in-plane N diffusion in the Σ5 (310)/[001] symmetric tilt GB of BCC Ta was studied in GGA-PBEsol (remark: the same calculation in r2SCAN missed its lab check), where its segregation energy from its most stable site in bulk Ta (negative if bound) equals -0.53 eV.